alpha-quartz SiO₂ (#154), zirconium replacing silicon (ZrSi), charge -1, spin 1/2, about C2 symmetry, nucleus: O with 1 Si at 1.58 Å and 1 Zr at 2.02 Å, 2.02 Å from the atom with the most spin, mean of 2 alike | HSE06 (remark: a lower, rearranged state exists) | ¹⁷O HFC principal value Aii (lowest in magnitude) 3.03 MHz | ¹⁷O principal hyperfine coupling constant (middle by magnitude) 4.20 MHz | ¹⁷O A-tensor eigenvalue of largest magnitude -8.43 MHz | core-polarization contribution to the ¹⁷O isotropic hyperfine coupling constant 2.30 MHz
a-InGaZnO₄ (cooling rate 270 K/ps), In atom (bonded to 5 O; to 4 O without the defect; 2.50 Å from the defect) at an O vacancy holding two H (charge +2; as one H on metal and a hydroxyl; the missing O was bonded to 2 In and 2 Ga; nearest metals Ga at 1.8 Å, In at 2.0 Å, Ga at 2.4 Å, In at 2.6 Å and In at 3.7 Å) | HSE06 on r²SCAN geometries (remark: such values missed their lab check, which had only other elements; a learned potential made the glass) | C_Q(¹¹⁵In) -310 MHz
reaction Ru(Cp)* → Ru* + (Cp)* on Ru(10-11) | RPBE//rev-vdW-DF2 (remark: the saddle has no imaginary mode on a rigid slab; the barrier may be too low, as DFT didn't follow the whole path; DFT didn't follow the whole path) | ETS − EIS, with the adsorbed reactant as initial state 1.37 eV